TiPdSi2 (titanium palladium silicide) [P2_1/m, No. 11], (010) facet, 3.5-Å-thick slab by r2SCAN → work function 4.69 eV